Calculated properties

rev-vdW-DF2 predicts that an adsorbed P atom on RuAl(110) with mixed Al–Ru termination (phosphorus in the energetically favored site, area density 1.3 nm⁻²) has a P vibrational frequency (lowest of three modes, frozen lattice) of 104 cm^-1, a middle of three vibrational eigenfrequencies with only the P atom free to move of 313 cm^-1 and a ν_max(P) (highest of 3 modes, fixed host) of 360 cm^-1.
rev-vdW-DF2 predicts that the transition state for diffusion of P into the Mo/Si-terminated tetragonal MoSi2(110) surface (P coverage 1.9 nm⁻², path between the lowest-energy surface site and the lowest-energy site at 2.15–4.3 Å depth) (remark: the saddle leads to a state with a displaced host atom) has a lower transverse-mode frequency of phosphorus in the rigid-lattice approximation of 332 cm^-1 and a higher frequency of the two P modes orthogonal to the reaction coordinate in a rigid host of 498 cm^-1.